Calculated properties

Q: What does r2SCAN+rVV10 give for the band of the bend of OH bonded to Si (mixed with the Si-O stretch of OH bonded to Si; motion of the slab's own bonds; the lower in wavenumber of 2 such; 3 modes per cell) at the reacting site after the step B-O-H* + HfCl4 → B-O-HfCl3* + HCl (earlier: BCl3 binds at O-H and loses Cl as HCl, then H2O replaces the grafted group's Cl with OH, releasing HCl (twice)) on Q³ α-cristobalite SiO₂(101) surface (4.9 SiOH nm⁻²) (computational cell 1.6 nm² in area) (remark: the product may have lower forms)?
A: The share of the named motion in the band is 45 %.